Calculated properties

When the 193Ir Mössbauer effect in hexagonal Bi2IrY6 [P-62m, hexagonal] is calculated with r2SCAN+rVV10, the ΔEQ(Ir) is 3.42 mm/s, the Vzz at the Ir nucleus is 22.2 ×10²¹ V/m² and the electric field gradient asymmetry η at the iridium nucleus is 0.00. We ran DFT (r2SCAN) on the 193Ir Mössbauer effect in cubic Ir2MnMg3 [Fd-3m, cubic] and found that its ΔEQ(Ir) is -1.39 mm/s, its Vzz at the Ir nucleus is -8.97 ×10²¹ V/m² and its electric field gradient asymmetry η at the iridium nucleus is 0.21. We ran DFT (r2SCAN) on the 193Ir Mössbauer effect in tetragonal IrRh2Y3 [P4/mmm, tetragonal] and found that its ΔEQ(Ir) is 0.26 mm/s, its Vzz at the Ir nucleus is 1.67 ×10²¹ V/m² and its electric field gradient asymmetry η at the iridium nucleus is 0.00. When the 197Au Mössbauer effect in rhombohedral Al3AuHf2 [R-3m, rhombohedral] is calculated with DFT (r2SCAN), the ΔEQ(Au) is 1.18 mm/s, the Vzz at the Au nucleus is 11.1 ×10²¹ V/m² and the electric field gradient asymmetry η at the gold nucleus is 0.00. We ran DFT (r2SCAN) on the 197Au Mössbauer effect in orthorhombic Zn3Au2Cu3 [Pmmm, orthorhombic] and found that its ΔEQ(Au) is 0.63 mm/s, its Vzz at the Au nucleus is 5.29 ×10²¹ V/m² and its electric field gradient asymmetry η at the gold nucleus is 0.91. When the 197Au Mössbauer effect in monoclinic AuIrSr6 [C2/m, monoclinic] is calculated with r2SCAN+rVV10, the ΔEQ(Au) is -0.65 mm/s, the Vzz at the Au nucleus is -6.03 ×10²¹ V/m² and the electric field gradient asymmetry η at the gold nucleus is 0.24. When the 193Ir Mössbauer effect in monoclinic CdCuIrH6 [C2, monoclinic] is calculated with DFT (r2SCAN), the ΔEQ(Ir) is 2.59 mm/s, the Vzz at the Ir nucleus is 16.7 ×10²¹ V/m² and the electric field gradient asymmetry η at the iridium nucleus is 0.14. When the 193Ir Mössbauer effect in monoclinic Ga3IrZr2 [Cm, monoclinic] is calculated with DFT (r2SCAN), the ΔEQ(Ir) is 2.41 mm/s, the Vzz at the Ir nucleus is 13.7 ×10²¹ V/m² and the electric field gradient asymmetry η at the iridium nucleus is 0.96. We ran DFT (r2SCAN) on the 197Au Mössbauer spectrum of Mn2AuC [R-3m] and found that its ΔEQ(Au) is -1.50 mm/s, its Vzz at the Au nucleus is -14.1 ×10²¹ V/m² and its electric field gradient asymmetry η at the gold nucleus is 0.00. When the 197Au Mössbauer effect in orthorhombic AuAgF3 [Pmmn, orthorhombic] is calculated with DFT (r2SCAN), the ΔEQ(Au) is -1.04 mm/s, the Vzz at the Au nucleus is -9.81 ×10²¹ V/m² and the electric field gradient asymmetry η at the gold nucleus is 0.08. When the 197Au Mössbauer effect in tetragonal Al6AuPtLa2 [P4mm, tetragonal] is calculated with DFT (r2SCAN), the ΔEQ(Au) is 0.11 mm/s, the Vzz at the Au nucleus is 1.04 ×10²¹ V/m² and the electric field gradient asymmetry η at the gold nucleus is 0.00. We ran DFT (r2SCAN) on the 197Au Mössbauer effect in rhombohedral Au6Pd12Sb [R-3, rhombohedral] and found that its ΔEQ(Au) is -0.10 mm/s, its Vzz at the Au nucleus is -0.90 ×10²¹ V/m² and its electric field gradient asymmetry η at the gold nucleus is 0.47. We ran DFT (r2SCAN) on the 193Ir Mössbauer effect in trigonal IrTl2F6 [P-3m1, trigonal] and found that its ΔEQ(Ir) is 6.72 mm/s, its Vzz at the Ir nucleus is 43.6 ×10²¹ V/m² and its electric field gradient asymmetry η at the iridium nucleus is 0.00. When the 193Ir Mössbauer spectrum of Sc3NiIr [Pmmn] is calculated with DFT (r2SCAN), the ΔEQ(Ir) is -1.42 mm/s, the Vzz at the Ir nucleus is -9.16 ×10²¹ V/m² and the electric field gradient asymmetry η at the iridium nucleus is 0.22. We ran DFT (r2SCAN) on the 193Ir Mössbauer effect in orthorhombic Ir2RhSr2 [Immm, orthorhombic] and found that its ΔEQ(Ir) is -2.34 mm/s, its Vzz at the Ir nucleus is -15.2 ×10²¹ V/m² and its electric field gradient asymmetry η at the iridium nucleus is 0.13. When the 193Ir Mössbauer effect in rhombohedral IrCaK3O6 [R-3c, rhombohedral] is calculated with DFT (r2SCAN), the ΔEQ(Ir) is 0.68 mm/s, the Vzz at the Ir nucleus is 4.40 ×10²¹ V/m² and the electric field gradient asymmetry η at the iridium nucleus is 0.00.